First-principles data

crystal & case & functional & remark & result \\
\hline
bond scission in HCOOH* to give HCO* and OH* on Ru(0001) with a pre-existing PF$_{3}$ adlayer of density 2.9 nm⁻² & 1.02 nm² surface supercell & RPBE//rev-vdW-DF2 & - & activation barrier from the adsorbed reactant 0.79 eV; reverse activation barrier from the separately adsorbed products 0.70 eV; energy of the transition state less that on the clean surface, both relative to the gas 0.21 eV \\
decomposition of surface-bound CO$_{2}$ to surface-bound CO and oxygen adatom on Rh(100) & - & RPBE//rev-vdW-DF2 & the reactant is unbound in this method, so this means little & activation barrier from the adsorbed reactant 0.20 eV \\
NH$_{3}$(a) → NH$_{2}$(a) + H(a) on the Mo(321) surface with a preadsorbed iodine density of 6.3 atoms/nm² & 1.11 nm² surface supercell & optB88-vdW//rev-vdW-DF2 & the same calculation in rev-vdW-DF2 missed its lab check on clean surfaces' barriers; the barrier may be too high, as the path starts above the reactants' lowest state; the layer rearranges into a higher form than its reference, and a lower one may exist & activation barrier from the adsorbed reactant 1.21 eV; reverse activation barrier from the separately adsorbed products 1.85 eV; energy of the transition state less that on the clean surface, both relative to the gas 0.68 eV \\
H$_{2}$* → 2 H* on Cp-precovered Ir(111) (2.5 Cp/nm²) & 1.61 nm² surface supercell & optB88-vdW//rev-vdW-DF2 & the same calculation in rev-vdW-DF2 missed its lab check on clean surfaces' barriers; the saddle is mainly another motion than the bond's breaking & activation barrier from the adsorbed reactant 0.25 eV; reverse activation barrier from the separately adsorbed products 0.98 eV; energy of the transition state relative to the gas-phase reactant 0.11 eV \\